We ran HSE06 on r2SCAN geometries on an O atom (bonded to 1 In, 1 Ga and 2 Zn at 1.92 to 2.19 Å) in non-crystalline In–Ga–Zn oxide with [In]:[Ga]:[Zn] = 1:2:1 (pristine structure from quench run 5) (remark: such values missed their lab check; a learned potential made the glass) and found that its oxygen-17 quadrupolar coupling C_Q is 1.36 MHz.

We ran r2SCAN molecular dynamics on a recoiling In atom in InGaAs2 (CuAu-ordered zinc blende structure, bonded to 4 As, 144-atom cell at 0 K, kicked along [-0.48 -0.73 1], 14° from pointing at a bonded neighbour, on a line that passes 0.6 Å from the As atom 2.5 Å ahead, one trajectory after a recoil of 10.9 eV) and found that its potential energy relative to the perfect crystal at 76.12 fs is 6.34 eV, its potential energy relative to the perfect crystal at 113.61 fs is 8.60 eV, its potential energy relative to the perfect crystal at 166.11 fs is 9.12 eV, its potential energy relative to the perfect crystal at 248.61 fs is 8.83 eV, its potential energy relative to the perfect crystal at 376.11 fs is 7.94 eV and its potential energy relative to the perfect crystal at 556.11 fs is 7.80 eV.